Simulation summary

Task: estimate the DFT (r2SCAN) result for Fe4HfAs2 (No. 136).
Answer: ρλ along the worst axis 24.1 ×10⁻¹⁶ Ω m² and current spin polarization 13 %

Q: What does DFT (r2SCAN) give for In3CuPd2La3 (No. 189)?
A: The ρλ along the worst axis is 32.7 ×10⁻¹⁶ Ω m².

Task: estimate the DFT (r2SCAN) result for FeCr (No. 67).
Answer: ρλ along the worst axis 51.7 ×10⁻¹⁶ Ω m²

Task: estimate the DFT (r2SCAN) result for MoRhSi (Pnma).
Answer: ρλ along the worst axis 62.8 ×10⁻¹⁶ Ω m²

Task: estimate the DFT (r2SCAN) result for Au5Ag2La5 (No. 12).
Answer: ρλ along the worst axis 36.5 ×10⁻¹⁶ Ω m²

Task: estimate the DFT (r2SCAN) result for TiPrGe (No. 129).
Answer: ρλ along the worst axis 47.2 ×10⁻¹⁶ Ω m²

Q: What does DFT (r2SCAN) give for Au4Ta (No. 139)?
A: The ρλ along the worst axis is 13.4 ×10⁻¹⁶ Ω m².

Task: estimate the DFT (r2SCAN) result for HfZrPd4Al2 (P-6m2).
Answer: ρλ along the worst axis 17.7 ×10⁻¹⁶ Ω m²

Q: What does DFT (r2SCAN) give for Al12Ag7Ca2 (No. 174)?
A: The ρλ along the worst axis is 28.9 ×10⁻¹⁶ Ω m².

Task: estimate the r2SCAN+rVV10 result for Ta2TeSe2 (No. 12).
Answer: ρλ along the worst axis 83.1 ×10⁻¹⁶ Ω m²

Q: What does DFT (r2SCAN) give for Sc6C2PSe3 (No. 12)?
A: The ρλ along the worst axis is 47.5 ×10⁻¹⁶ Ω m².

Q: What does DFT (r2SCAN) give for Al6Ga3Ba2 (No. 189)?
A: The ρλ along the worst axis is 27.8 ×10⁻¹⁶ Ω m².

Task: estimate the DFT (r2SCAN) result for GaZr2Y2Sb (No. 107).
Answer: ρλ along the worst axis 30.1 ×10⁻¹⁶ Ω m² and current spin polarization 35 %

Q: What does r2SCAN+rVV10 give for Bi8Pt3Ca4 (No. 115)?
A: The ρλ along the worst axis is 79.2 ×10⁻¹⁶ Ω m².

Task: estimate the DFT (r2SCAN) result for Sn3Ir2NiLa3 (No. 189).
Answer: ρλ along the worst axis 36.6 ×10⁻¹⁶ Ω m²

Q: What does DFT (r2SCAN) give for CuBSe2 (C2/m)?
A: The ρλ along the worst axis is 134 ×10⁻¹⁶ Ω m².

Q: What does DFT (r2SCAN) give for Ag6CaBa2 (No. 191)?
A: The ρλ along the worst axis is 31.5 ×10⁻¹⁶ Ω m².

Q: What does r2SCAN+rVV10 give for GaLa4SbO (No. 63)?
A: The ρλ along the worst axis is 45.5 ×10⁻¹⁶ Ω m² and the current spin polarization is 13 %.

Task: estimate the DFT (r2SCAN) result for Zn2CuIr (No. 65).
Answer: ρλ along the worst axis 18.6 ×10⁻¹⁶ Ω m²

Q: What does DFT (r2SCAN) give for PtNi3Mo (No. 2)?
A: The ρλ along the worst axis is 14.3 ×10⁻¹⁶ Ω m² and the current spin polarization is 16 %.

Task: estimate the DFT (r2SCAN) result for Rh4TiY2P3 (No. 115).
Answer: ρλ along the worst axis 29.9 ×10⁻¹⁶ Ω m²

Q: What does DFT (r2SCAN) give for CaLa3Cu4 (P4/mmm)?
A: The ρλ along the worst axis is 14.1 ×10⁻¹⁶ Ω m².

Q: What does r2SCAN+U give for VNb3O8 (No. 8)?
A: The ρλ along the worst axis is 486 ×10⁻¹⁶ Ω m² and the current spin polarization is -2 %.

Q: What does DFT (r2SCAN) give for AgCu3 (No. 65)?
A: The ρλ along the worst axis is 8.16 ×10⁻¹⁶ Ω m².